formula	space group	case	theory	remark	result
HfFe6Ir	P4/mmm	-	OFR2	doubtful: it includes the strain energy of another functional's geometry	E_f -0.06 eV atom⁻¹
HfZrTi2O8	Cm	-	DFT-PBEsol	-	hole effective mass (harmonic mean over directions) 1.724 m₀
tetragonal Ag2MgSiO4	I-4	-	DFT-r2SCAN	-	E_f -1.98 eV atom⁻¹
monoclinic MgSn2PbTe4	P2/m	-	PBE0	-	theoretical smallest direct gap 1.212 eV
C5H7N11O6	P-1	-	r2SCAN+D3(BJ)	doubtful	hole effective mass (harmonic mean over directions) 4.967 m₀
orthorhombic Zn2MnPN4	Amm2	-	WC	-	maximum site-projected spin moment 3.573 Bohr magnetons
hexagonal Ti3Co3Ge2Si	P-62m	-	DFT-PBEsol	-	volume 13.0 A^3/atom
monoclinic Sn3Pb3S2Te4	Pm	+0.5% uniaxial strain along [100]	DFT-r2SCAN	-	theoretical VBM–CBM gap 0.22 eV